DFT results

compound & space group & system & functional & remark & result \\
\hline
polar orthorhombic (Pca2_1) ZrO2, V on 12.5% of cation sites, compensating cation vacancies on 3.12% of cation sites & - & zero stress, single Zr27V4O64 SQS, homogeneous polarization switching via Pbcm, O ions crossing the cation planes & HSE06 on r²SCAN+rVV10 geometries & - & calculated band gap (at the transition state) 3.01 eV \\
clean NiSi(010) (Pnma setting, b the shortest axis) & - & O atom (bonded to H, and to Si of the surface) of intact adsorbed OH, 0.89 nm⁻² coverage & r²SCAN ΔSCF on r²SCAN+rVV10 geometries & its lab check passed, but had no case like this; the thin slab distorts; the surface is metastable, as it has a lower form & O 1s XPS peak position on a Fermi-referenced binding-energy scale calibrated with one measured line 531.48 eV \\
antiparallel bilayer of GaSe in AbbA CbbC stacking & - & stacking sequence read from the bottom up, capital letters denote anions & DFT (LDA) & not checked against measurements & VB edge position relative to E_vac on the upper side -5.588 eV; EC − E_vac,top -4.038 eV \\
gas-phase reaction GaH2(OEt) → GaH3 + MeCHO & - & - & transition-state theory on ωB97M-V//PBE0-D3(BJ) & not checked against measurements; the saddle lies below the separated products & lg(k∞/s⁻¹) at T = 200 °C -0.8; lg(k∞/s⁻¹) at T = 300 °C 1.6; lg(k∞/s⁻¹) at T = 400 °C 3.4 \\
Nb & Im-3m, No. 229 & copper interstitial migration & optB86b-vdW on r²SCAN geometries & the same calculation in r2SCAN missed its lab check & energy of the highest transition state relative to the substitutional impurity 2.64 eV \\
gas-phase reaction Ru(chd)(CO)2 + C6H5OH → RuH(OC6H5)(chd)(CO)2 & - & second reactant: a molecular model of a phenolic hydroxyl; surface modeled: an oxidised carbon mask, or a resist; chd: 1,3-cyclohexadiene & ωB97X-D3(BJ) & - & ΔS of reaction at 1 bar and 298 K -173.5 J/(mol K); vibrational zero-point term in ΔrH -5.2 kJ mol⁻¹ \\
amorphous HfO2 surface with an OH density of 6.7 nm⁻² & - & reaction O-H* + Hf(OtBu)4 → O-Hf(OtBu)3* + tBuOH (Hf(OtBu)4 = tetrakis(tert-butoxo)hafnium) at a full inhibitor layer of butanethiol (bound by BuSH + OH* → C4H9S* + H2O; 3.3 per nm²), less one molecule per cell,, 1.19 nm² supercell, gas pressure 10 Pa & transition-state theory on HSE06-D3(BJ)//r²SCAN+rVV10 & not checked against measurements; an unconfirmed saddle; crowded by its periodic images; one patch of a glass that a learned potential made; with estimated vibrations & Arrhenius activation energy of the reaction from the adsorbed state at 250 °C 0.32 eV; log10 of the rate constant from the adsorbed state in s⁻¹ at 250 °C 7.3 \\
fluorinated bixbyite Y2O3(111), with 3.1 F per nm² & - & reaction Y(acac)* + F* + Hacac(g) → Y(acac)2* + HF(g) at a top Y atom (originally bonded to 3 O and 3 F), 1.94 nm² cell & HSE06-D3(BJ)//r²SCAN+rVV10 & not checked against measurements; a state may be metastable & reaction energy of the ligand's uptake 0.05 eV \\